Calculated properties

Crystal	Symmetry	System	Method	Result
alpha-CdSO4	Pmn21	-	DFT-r2SCAN	elastic constant (C11) 163 GPa; elastic constant (C12) 59.3 GPa; elastic constant (C13) 69.2 GPa; elastic constant (C22) 94.2 GPa; elastic constant (C23) 28.7 GPa; elastic constant (C33) 98.4 GPa
MgCa₄F₁₀	I4/m, no. 87	mobile electrons	HSE06 with spin–orbit coupling	Seebeck coefficient at 300 K (doping 1e+18 per cm³) -419 μV/K; Seebeck coefficient at 300 K (doping 1e+19 per cm³) -227 μV/K; Seebeck coefficient at 300 K (doping 1e+20 per cm³) -76 μV/K